Computed values

| formula | symmetry | case | method | remark | formation energy [eV/atom] | expt. |
|---|---|---|---|---|---|---|
| Cu2SeSO8 | Amm2, orthorhombic | - | SevenNet-0 (machine-learned potential) | - | -0.81 | - |
| CdZn2S3 | Cmc21, orthorhombic | - | SevenNet-0 (machine-learned potential) | - | -0.75 | - |
| BiSbTe3 | Cm, monoclinic | - | r2SCAN+D3(BJ)-ATM | doubtful: it includes the strain energy of another functional's geometry | -0.19 | - |
| ordered W0.125Mo0.875N | Pmm2, orthorhombic | - | DFT-PBEsol | - | -0.58 | - |
| silver nitrite | Imm2, orthorhombic | - | rVV10 | - | -0.21 | formation enthalpy = -44.4 kJ/mol (298.15 K) |
| ZrTaS4 | P2/m, monoclinic | - | DFT-PBEsol | doubtful: it includes the strain energy of another functional's geometry | -1.32 | - |
| Pt3SiGe | Cmcm, orthorhombic | - | DFT-r2SCAN | doubtful: it includes the strain energy of another functional's geometry | -0.57 | - |
| cubic sodium tungstate | - | - | optB88-vdW | - | -2.47 | formation enthalpy = -1543.9 kJ/mol |
| ordered In0.5Ga0.5Se | P-3m1, trigonal | 2D sheet, 1L nanosheet | PBE+D3(BJ) | - | -0.43 | - |
| ordered SrZr0.5Ti0.5O3 | Fm-3m, cubic | - | DFT-r2SCAN | - | -3.50 | - |
| tantalum disulfide | R-3m, rhombohedral | 2D sheet, 1L nanosheet | PET-OMat-S (machine-learned potential) | doubtful: it includes the strain energy of another functional's geometry | -1.04 | - |
| Sn4CuAu3 | C2/m, monoclinic | - | DFT-PBEsol | - | -0.18 | - |
| ordered Mg0.2Zn0.2Cd0.6O | Cm, monoclinic | - | SevenNet-0 (machine-learned potential) | - | -1.43 | - |
| Al2Si2O7 | C2/c, monoclinic | - | MACE-MPA-0 (machine-learned potential) | - | -3.05 | Al2Si2O7 (metakaolinite): formation enthalpy = -792.7 kcal/mol (298 K) |
| ScSnSbTe4 | - | 2D sheet | DFT-PBEsol | - | -0.52 | - |
| AlBa3As3 | Cmce, orthorhombic | - | DFT-PBEsol | - | -1.06 | - |
| Janus SnSSe | P3m1, trigonal | - | DFT (LDA) | - | -0.42 | - |
| ordered W0.5Mo0.5Se2 | C2/m, monoclinic | - | DFT (LDA) | doubtful: it includes the strain energy of another functional's geometry | -0.67 | - |
| InSbSTe2 | R3m, rhombohedral | - | PBEsol+D3(BJ) | - | -0.22 | - |
| SnMn2W | Fm-3m, cubic | - | DFT-PBE | - | 0.16 | - |
| PtCoCuNi5 | I212121 | - | PET-OMat-S (machine-learned potential) | - | -0.01 | - |
| Cd6SeTe5 | Cm | - | MACE-MPA-0+D3(BJ) (machine-learned potential) | - | -0.39 | - |
| CdI2-type hafnium disulfide | - | - | DFT (LDA) | doubtful: it includes the strain energy of another functional's geometry | -1.70 | - |
| disilicon carbide | C2221, orthorhombic | - | DFT-PBE | - | 0.38 | - |